DFT results

Crystal	Space group	Functional	Result
Rb2Sr2PbTe	P4mm, #99	HSE06 hybrid DFT	calculated least direct gap 0.37 eV
K2AgBSe4	P-1, #2	DFT (PBE)	calculated least direct gap 1.60 eV
Hg11Br4Cl2	C2/m, #12	HSE06 hybrid DFT	calculated least direct gap 1.87 eV
YbBrF	P4/nmm, #129	PBE0	calculated least direct gap 3.61 eV; density 6.78 g/cm³; energy above competing phases -23 meV/atom
Ba3AsAt3	P21/m, #11	HSE06 hybrid DFT	calculated least direct gap 2.18 eV
Cs2AgCl4	Cmmm, #65	HSE06 hybrid DFT	calculated least direct gap 0.69 eV; density 3.59 g/cm³; energy above competing phases 25 meV/atom
Cl2·2H2O	P21/c, #14	r2SCAN+D4	calculated least direct gap 3.39 eV
thallium perrhenate	I41/amd, #141	HSE06 hybrid DFT	calculated least direct gap 4.31 eV